We ran DD-PBE0 on HSE06 geometries on a pair made of strontium substituting for lanthanum and silicon substituting for lanthanum in A-type La2O3 (charge +1, spin 1/2, about C1 symmetry, nucleus: La with 7 O at 2.33 to 2.69 Å, 2.61 Å from the atom with the most spin) (remark: a lower, rearranged state exists; the isotropic part lacks core polarization) and found that its isotropic hyperfine constant a_iso of ¹³⁹La is 7.62 MHz and its anisotropic ¹³⁹La hyperfine coupling constant b (A∥ = a + 2b) is 30.7 MHz.